Crystal & Symmetry & Case & Functional & V/N [Å3/atom] \\
\hline
WPt5 & P4/mmm & at 5 GPa & EAM (force field) & 15.1 \\
HfMn$_4$Zn & F$\bar{4}$3m, #216 & - & DFT (r2SCAN) & 12.7 \\
OsCuC5N6O & I4mm & - & PET-OMat-S (machine-learned potential) & 21.7 \\
CuMo$_8$ & I4/mmm, #139 & under uniaxial strain of +1.5% in the [110] direction & EAM (force field) & 15.5 \\